Task: estimate the r2SCAN+rVV10 result for the reaction OH* + toluidine → C7H8N* + H2O (toluidine = p-toluidine) on non-crystalline SiO2 with 4.1 surface OH groups per square nanometer (slab cell with a surface area of 1.45 nm²) (remark: one patch of a glass that a learned potential made; the slab has a lower form).
Answer: newly formed Si-N bond length in the product 1.71 angstrom